DFT results

We ran transition-state theory on PBEsol on a single Rh adatom at an A-type step on Rh(111) with 50% Co in the edge row, at every other site (remark: the same calculation in r2SCAN+rVV10 missed its lab check on barriers; the added element's arrangement is assumed; the prefactor is assumed, and may be tenfold off) and found that its rate per path of descending the step by exchange (25 °C) is 6.4e+08 s⁻¹, its rate per path of descending the step by exchange (100 °C) is 3.3e+09 s⁻¹, its rate per path of descending the step by exchange (250 °C) is 2.2e+10 s⁻¹ and its rate per path of descending the step by exchange (400 °C) is 6.2e+10 s⁻¹.
When N on O's site in amorphous Ga-Zn oxide (Ga:Zn = 5:1) (at an O site originally bonded to Ga at 1.87 Å, Ga at 1.93 Å, Ga at 1.95 Å, Fermi level at the conduction band minimum, against ½N2 and ½O2) is calculated with HSE06 hybrid DFT (remark: a learned potential made the glass; not checked against measurements, and a related check on crystals missed; a single hole may be bound too weakly; one site in one model), the formation energy (charge 0) is 4.70 eV.